First-principles data

r²SCAN-D4//ωB97X-D3(BJ) run on gas-phase reaction between Sn(CH3)4 and atomic H yielding Sn(CH2)(CH3)3 and H2 by abstraction finished: reaction enthalpy ΔH_r (298 K) = -18.7 kJ/mol
r²SCAN-D4//ωB97X-D3(BJ) run on the gas-phase insertion MoO2Br2 + SiHCl → MoO2(SiHBrCl)Br (remark: the same calculation in ωB97M-V missed its lab check on transition metals' reaction enthalpies; a species has a lower, rearranged form) finished: reaction enthalpy ΔH_r (298 K) = -167.5 kJ/mol
PBE0-D3(BJ)//ωB97X-D3(BJ) run on the gas-phase protolysis TaF5 + CH3CH2OH → Ta(CH3CH2O)F4 + HF (remark: the same calculation in ωB97M-V missed its lab check on transition metals' reaction enthalpies) finished: reaction enthalpy ΔH_r (298 K) = 3.0 kJ/mol
CCSD(T)//ωB97X-D3(BJ) run on gas-phase reaction VCl4 + HI → VCl3I + HCl (remark: the same calculation in ωB97M-V missed its lab check on transition metals' reaction enthalpies) finished: reaction enthalpy ΔH_r (298 K) = -5.3 kJ/mol
ωB97M-V//ωB97X-D3(BJ) run on gas-phase reaction Ga(C2H5)3 + CH3SH → Ga(C2H5)2(CH3S) + C2H6 finished: reaction enthalpy ΔH_r (298 K) = -114.3 kJ/mol, Gibbs free energy of reaction at 100 °C and 1 bar = -109.3 kJ/mol, Gibbs free energy of reaction at 200 °C and 1 bar = -107.8 kJ/mol, Gibbs free energy of reaction at 300 °C and 1 bar = -106.1 kJ/mol, Gibbs free energy of reaction at 400 °C and 1 bar = -104.3 kJ/mol
PBE0-D3(BJ)//ωB97X-D3(BJ) run on gas-phase protolysis Ru(Me-amd)2(CO)2 + (CH3)2NNH2 → Ru(CH3N(CH3)NH)(Me-amd)(CO)2 + HMe-amd, HMe-amd: N,N'-dimethylacetamidine, Me-amd: N,N'-dimethylacetamidinate (remark: the same calculation in ωB97M-V missed its lab check on transition metals' reaction enthalpies) finished: reaction enthalpy ΔH_r (298 K) = 50.4 kJ/mol
r²SCAN-D4//ωB97X-D3(BJ) run on gas-phase silylation Mo((CH3)3CN)2Cl2 + SiH4 → Mo((CH3)3CN)2(SiH3)Cl + HCl (remark: not checked against measurements) finished: reaction enthalpy ΔH_r (298 K) = 107.1 kJ/mol
CCSD(T)//ωB97X-D3(BJ) run on insertion reaction PtCl2(CO)2 + GeH2 → Pt(GeH2Cl)Cl(CO)2 in the gas phase (remark: the same calculation in ωB97M-V missed its lab check on transition metals' reaction enthalpies) finished: reaction enthalpy ΔH_r (298 K) = -273.9 kJ/mol
r²SCAN-D4//ωB97X-D3(BJ) run on gas-phase silylation reaction VCl4 + Si2Cl6 → V(SiCl3)Cl3 + SiCl4 (remark: not checked against measurements) finished: reaction enthalpy ΔH_r (298 K) = 31.7 kJ/mol
PBE0-D3(BJ)//ωB97X-D3(BJ) run on vapor-phase conversion of WH2(CH3)4 and SiH4 into WH3(CH3)3 and SiH3CH3 by exchange of ligands (remark: not checked against measurements) finished: reaction enthalpy ΔH_r (298 K) = -59.3 kJ/mol
PW6B95-D3(BJ)//ωB97X-D3(BJ) run on gas-phase oxidative addition Ru(CH3)Cp(CO) + H2O → RuH(CH3)Cp(OH)(CO) (remark: the same calculation in ωB97M-V missed its lab check on transition metals' reaction enthalpies; the path may end in a higher isomer of the product) finished: reaction enthalpy ΔH_r (298 K) = 18.4 kJ/mol
PW6B95-D3(BJ)//ωB97X-D3(BJ) run on gas-phase ligand exchange TaH3Cp2 + AlCl3 → TaH2Cp2Cl + AlHCl2 (remark: not checked against measurements) finished: reaction enthalpy ΔH_r (298 K) = 55.8 kJ/mol
PBE0-D3(BJ)//ωB97X-D3(BJ) run on gas-phase ligand exchange Sc(Me-amd)3 + BH3 → ScH(Me-amd)2 + BH2N(C(CH3)(NCH3))(CH3), Me-amd: N,N'-dimethylacetamidinate (remark: not checked against measurements) finished: reaction enthalpy ΔH_r (298 K) = 30.0 kJ/mol
PBE0-D3(BJ)//ωB97X-D3(BJ) run on gas-phase reaction Ru(C2H5)Cp(CO)2 + Si(O)(OSiH3)2 → Ru(OSi(OSiH3)2(CH2CH3))Cp(CO)2, second reactant: a molecular model of a silanone, which is an Si=O; surface modeled: silica (remark: not checked against measurements) finished: reaction enthalpy ΔH_r (298 K) = -211.4 kJ/mol
ωB97M-V//ωB97X-D3(BJ) run on gas-phase protolysis WH2Cp2 + CH3SH → WH2(CH3S)Cp + CpH (remark: this method missed its lab check on transition metals' reaction enthalpies) finished: reaction enthalpy ΔH_r (298 K) = 157.6 kJ/mol, Gibbs free energy of reaction at 100 °C and 1 bar = 148.5 kJ/mol, Gibbs free energy of reaction at 200 °C and 1 bar = 146.1 kJ/mol, Gibbs free energy of reaction at 300 °C and 1 bar = 143.7 kJ/mol, Gibbs free energy of reaction at 400 °C and 1 bar = 141.3 kJ/mol
PBE0-D3(BJ)//ωB97X-D3(BJ) run on gas-phase reaction RuH2(O)F2 + H2 → RuH3(O)F + HF (remark: the same calculation in ωB97M-V missed its lab check on transition metals' reaction enthalpies; a species has a lower, rearranged form) finished: reaction enthalpy ΔH_r (298 K) = -46.5 kJ/mol